Computed values

| crystal | space group | method | calculated E_gap [eV] | expt. |
|---|---|---|---|---|
| bcc argon | No. 229 | DD-r²SCANH | 14.46 | Ar (solid): band gap = 14.2 eV (ionization to conduction band bottom) |
| Y2BiN2 | I4/mmm | HSE | 0.00 | - |